DFT results

Within PET-OMAD-S+D3(BJ) (machine-learned potential), ZrSSe (P2₁/m, no. 11) (-1.5% (100) biaxial strain) is found to have a V/N of 21 Å3/atom.